Computed values

Q: What does WC give for tetragonal In$_3$Ti$_2$ (space group #83)?
A: The DOS within ~0.4 eV of E$_F$ is 0.695 states/eV per atom.

Q: What does hybrid DFT (HSE06) give for a gold atom occupying a platinum lattice site (Au$_{\mathrm{Pt}}$) in rhombohedral AlPtCaBa (space group #160) (dopant: Au, 25%)?
A: The DOS within ~0.4 eV of E$_F$ is 0.742 states/eV per atom.

Task: estimate the r2SCAN+rVV10 result for a silicon atom occupying a carbon lattice site (Si$_{\mathrm{C}}$) (site 2 of 2) in rhombohedral Sc$_8$C$_4$N (space group #166) (dopant: Si, 25%) (remark: doubtful: the average over energy may be far from the value at the Fermi level itself, and can even change the other way).
Answer: DOS within ~0.4 eV of E$_F$ 0.564 states/eV per atom

Task: estimate the DFT-PBEsol result for orthorhombic Cu$_2$Ba$_2$SO$_3$ (space group #69).
Answer: DOS within ~0.4 eV of E$_F$ 0.415 states/eV per atom, Hill shear modulus 39.11 GPa, isotropic Young's modulus in the Voigt–Reuss–Hill (VRH) scheme 102.2 GPa, frequency of the highest optical mode at Γ in the computed cell 595.4 cm⁻¹, Voigt-Reuss-Hill Poisson ratio ν$_{VRH}$ 0.306 and longitudinal acoustic velocity (polycrystalline average) 4.888 km s⁻¹

Task: estimate the hybrid DFT (HSE06) result for a neutral vanadium monovacancy (v$_{\mathrm{V}}$) (site 1 of 5) in monoclinic IrV$_{11}$ (space group #12) (supercell size: 24 atoms).
Answer: DOS within ~0.4 eV of E$_F$ 0.935 states/eV per atom

Q: What does BEEF-vdW give for a neutral Rh vacancy (site 5 of 5) in WRh5 (space group Amm2) (36-atom cell)?
A: The DOS within ~0.4 eV of E$_F$ is 1.103 states/eV per atom.

Task: estimate the TM result for monoclinic SnSi$_3$C (space group #8).
Answer: DOS within ~0.4 eV of E$_F$ 0.166 states/eV per atom

Task: estimate the DFT-PBEsol result for neutral antisite aluminum on the copper sublattice (Al$_{\mathrm{Cu}}$) (site 2 of 2) in trigonal AlCu$_2$Ag$_3$ (space group #156) (supercell size: 24 atoms).
Answer: DOS within ~0.4 eV of E$_F$ 0.300 states/eV per atom